First-principles data

- S5SbTa [Cmcm, No. 63]: MACE-MPA-0 (machine-learned potential) lowest zone-centre optic mode frequency (negative when imaginary) -95.04 1/cm
- AlGaNSb [P3m1, No. 156]: DFT (LDA) volume per atom 17.9 Å³ per atom
- Fe3NV [Pm-3m, No. 221]: revPBE (remark: doubtful) density of states N(E) averaged over approximately EF ± 0.2 eV 0.959 states/eV per atom, spin polarisation near the Fermi level -26.04 %, maximum local spin moment 1.992 Bohr magnetons
- MoS2Se6W3 [P3m1, No. 156], uniaxial strain ∥ [1-100]: -3%: GFN1-xTB (tight binding) total energy per atom referenced to zero strain 9.493 meV atom⁻¹, uniaxial normal stress (compression negative) -5.656 GPa
- C2NbSi [P3m1, No. 156], (11-20) biaxial strain, ε = -1.2%: PET-OMat-S (machine-learned potential) total energy per atom referenced to zero strain 4.540 meV atom⁻¹, average in-plane stress (tensile positive) -4.815 GPa
- ordered W0.5Mo0.5S2, free-standing 2D crystal: DFT-r2SCAN lowest zone-centre optic mode frequency (negative when imaginary) 146.1 1/cm
- CaHgBr3 [R3c]: PET-MAD-S 1.6 (machine-learned potential) elastic stiffness coefficient c44 9.62 GPa
- AgGaSeTe [P3m1, No. 156], uniaxial strain ∥ [0001]: -2.4%: DFT-PBEsol volume per atom 21.9 Å³ per atom
- As3Cu4Li4P [Amm2, No. 38]: DFT-PBE (remark: doubtful: it includes the strain energy of another functional's geometry) formation energy -0.38 eV/atom
- Co3O7P [R3m, No. 160]: DFT-r2SCAN magnetization M 0.00 μB/atom
- HfO5W [Pm, No. 6]: LAK (remark: doubtful: it includes the strain energy of another functional's geometry) formation energy -2.94 eV/atom
- ordered W0.5Mo0.5 [R-3m, No. 166]: DFT (LDA) volume per atom 15.6 Å³ per atom